r2SCAN+rVV10 with HSE06 band edges gives tetragonal silver tetrafluoroaurate (112) on rhombohedral KErTe2(0001) (remark: 4f levels left out) a VBO (AgAuF4 − KErTe2) of -2.09 eV and a CBO (AgAuF4 − KErTe2) of -1.44 eV.

HSE06 + SOC gives GaP0.3125Sb0.6875/InP on InP(001) a VBO (GaP0.3125Sb0.6875 − InP) of 0.881 eV and a computed band gap E_g of InP of 1.384 eV.